Simulation summary

formula; symmetry; method; remark; magnetic moment [μB per atom]
cubic MgTi2Sn; Fm-3m; r²SCAN; -; 0.00
triclinic AlSb2S2Br5; P-1; r2SCAN+D4; -; 0.00
orthorhombic TlTaS3; Pnma; r²SCAN; -; 0.00
orthorhombic Cs2LiVS4; Fddd; r2SCAN+rVV10; -; 0.00
monoclinic CrV2I6; C2/m; r2SCAN+rVV10; the magnetic order is undecided; 0.00
orthorhombic Au2TeS; Pmn2_1; r2SCAN+D4; -; 0.00
tetragonal Sc2Ni2GeTe; P-4m2; r²SCAN; -; 0.00
tetragonal Ir2MnGe; I4/mmm; r²SCAN; -; 0.00
MgCl2; Pa-3; r²SCAN; -; 0.00
Ag2Ta4O11; Cm; r²SCAN; -; 0.00
trigonal RbVMo2O8; P-3m1; r2SCAN+U; -; 0.00
tetragonal Na2MnF4; P4_122; r²SCAN; the magnetic order is undecided; 0.71
C2H4O2Se; P-1; r2SCAN+D4; -; 0.00
rhombohedral Ra(PF6)2; R-3m; r2SCAN+rVV10; -; 0.00
tetragonal BaMgO2; I-42d; HSEsol; -; 0.00
rhombohedral PbBi2HgTe5; R3m; r2SCAN+rVV10; -; 0.00
LuAlSe3; Cmc21; r2SCAN+rVV10; -; 0.00
ullmannite-type BiIrTe; -; r2SCAN+rVV10; -; 0.00
monoclinic AgHgOI; P2_1/c; r2SCAN+rVV10; -; 0.00
orthorhombic iron(III) oxychloride (FeOCl); Pmm2; r2SCAN+U; -; 0.00
rhombohedral NaLa3HgO6; R-3c; r2SCANh; -; 0.00
orthorhombic TaOS; Pmmn; r2SCAN+rVV10; -; 0.00
MnCl2; I-42d; r2SCAN+U+rVV10; -; 0.00
hexagonal Mn4PbSb3; P6_3/mmc; r²SCAN; -; 1.85
orthorhombic RbAl2I7; Fdd2; GGA-PBE; -; 0.00
trigonal LiAuCr2O4; P-3m1; r2SCAN+U; -; 0.00
monoclinic K2Ba2W3O12; C2; r²SCAN; -; 0.00
rhombohedral Mn6CoAl3; R-3m; r²SCAN; -; 0.57
orthorhombic KAgS; Cmcm; r²SCAN; -; 0.00
tetragonal EuMo2Si2C; P4/mmm; r²SCAN; -; 1.09
orthorhombic RhTaO4; Imma; r²SCAN; -; 0.00
Ag3MnF6; C2/m; r2SCAN+U; the magnetic order is undecided; 0.00